Hf2Se3S, sheet, +1.6% uniaxial strain along a shortest lattice vector, other dimensions held; PBE; E$_{vac}$ − E$_{VBM}$: 5.7 eV
ZrSSe, sheet, +1% equibiaxial in-plane strain; optB88-vdW (remark: doubtful); E$_{vac}$ − E$_{VBM}$: 6.1 eV
CrPSe4, sheet, -1.2% biaxial strain in its plane; PBEsol; E$_{vac}$ − E$_{VBM}$: 5.1 eV
bismuth triiodide, sheet; HSE06@PBE; E$_{vac}$ − E$_{VBM}$: 6.9 eV
Hf$_{3}$Se$_{5}$Te, sheet, +1.6% uniaxial strain along the shortest lattice vector; PBE; E$_{vac}$ − E$_{VBM}$: 5.3 eV
SnSiCS, sheet; WC (remark: doubtful); E$_{vac}$ − E$_{VBM}$: 4.3 eV
ZnAu2SiS4, sheet; PBE; E$_{vac}$ − E$_{VBM}$: 5.3 eV
BiGe$_{2}$SbS$_{5}$, sheet, +1.5% equibiaxial in-plane strain; HSEsol (remark: doubtful); E$_{vac}$ − E$_{VBM}$: 6.0 eV
indium monotelluride, sheet, same cell size and shape as InSe; optB88-vdW; E$_{vac}$ − E$_{VBM}$: 5.0 eV
sodium tetrachlorobismuthate, sheet; HSE06@PBE; E$_{vac}$ − E$_{VBM}$: 8.1 eV
indium monoselenide, sheet; HSE06@PBE; E$_{vac}$ − E$_{VBM}$: 6.4 eV
SnGeRhVTe6, sheet, +1.2% biaxial strain in its plane; PBEsol+U (remark: doubtful); E$_{vac}$ − E$_{VBM}$: 5.0 eV
Bi$_{2}$SeTe$_{2}$, sheet, -1% in-plane uniaxial strain perpendicular to the shortest lattice vector; HSE06@PBE (remark: doubtful: the k-points may have missed a band edge, or a crossing of bands); E$_{vac}$ − E$_{VBM}$: 6.2 eV
aluminum chloride, sheet, +2% equibiaxial in-plane strain; HSE06@PBE; E$_{vac}$ − E$_{VBM}$: 9.1 eV
ordered BiInSe$_{0.5}$Te$_{2.5}$, sheet; HSE03 (remark: doubtful); E$_{vac}$ − E$_{VBM}$: 5.4 eV
ZrPI, sheet; LDA (remark: doubtful); E$_{vac}$ − E$_{VBM}$: 6.5 eV
WSe2, sheet; PBE+SOC; E$_{vac}$ − E$_{VBM}$: 4.8 eV
chromium(III) oxychloride, sheet; HSE06; E$_{vac}$ − E$_{VBM}$: 7.6 eV
BTeCl, sheet; PBE; E$_{vac}$ − E$_{VBM}$: 5.7 eV
GeSSe, sheet, +4% equibiaxial in-plane strain; HSE06 (remark: doubtful); E$_{vac}$ − E$_{VBM}$: 7.0 eV
Ge$_{2}$PBr, sheet, +2% equibiaxial in-plane strain; HSEsol; E$_{vac}$ − E$_{VBM}$: 5.9 eV
GaCl3, sheet, on the lattice of ScCl3; PBEsol; E$_{vac}$ − E$_{VBM}$: 8.1 eV
ordered Sb$_{2}$S$_{1.5}$Se$_{0.5}$Te, sheet, -1.2% in-plane uniaxial strain perpendicular to the shortest lattice vector; PBEsol (remark: doubtful); E$_{vac}$ − E$_{VBM}$: 5.2 eV
W$_{2}$HfS$_{3}$Se$_{3}$, sheet, +1% equibiaxial in-plane strain; PBE (remark: doubtful); E$_{vac}$ − E$_{VBM}$: 5.6 eV
tungsten disulfide, sheet; HSE06; E$_{vac}$ − E$_{VBM}$: 6.2 eV
PtSe2, sheet; PBEsol; E$_{vac}$ − E$_{VBM}$: 5.7 eV
Bi$_{2}$MnTe$_{4}$, sheet, +1.6% equibiaxial in-plane strain; PBEsol; E$_{vac}$ − E$_{VBM}$: 4.8 eV
TlGaSSe, sheet; HSE06 (remark: doubtful); E$_{vac}$ − E$_{VBM}$: 7.2 eV
CuNiO4, sheet, +3% biaxial strain in its plane; PBE+U; E$_{vac}$ − E$_{VBM}$: 7.9 eV
indium monosulfide, sheet, -2.4% uniaxial strain along the shortest lattice vector; PBEsol; E$_{vac}$ − E$_{VBM}$: 6.4 eV
BiSbI6, sheet, +1% uniaxial strain along a shortest lattice vector; LDA; E$_{vac}$ − E$_{VBM}$: 6.2 eV
GeBi$_{2}$Te$_{4}$, sheet, uniaxial Δa/a$_{0}$ = +2% at fixed transverse dimensions, with a the shortest lattice vector; PBEsol (remark: doubtful); E$_{vac}$ − E$_{VBM}$: 4.7 eV